* wurtzite AlN (P63mc), Ti on Al's site, charge -1, spin 1, about C3v symmetry, nucleus: N with 3 Al at 1.84 Å and 1 Ti at 2.22 Å, 2.22 Å from the atom with the most spin: r²SCAN on HSE06 geometries (remark: in a test radical the isotropic part was over 25% off the all-electron value) isotropic ¹⁴N hyperfine coupling a -1.33 MHz, axial ¹⁴N hyperfine coupling b (A∥ = a + 2b) -0.29 MHz